{"formula": "amorphous Ga-Zn oxide (Ga:Zn = 1:1)", "case": "Zn atom (bonded to 4 O at 1.91 to 2.00 Å), defect-free, quenched sample 3", "xc": "r²SCAN", "remark": "such values missed their lab check; a learned potential made the glass", "⁶⁷Zn NMR quadrupolar coupling parameter C_Q [MHz]": -12.4, "quadrupolar asymmetry parameter ηQ": 0.58}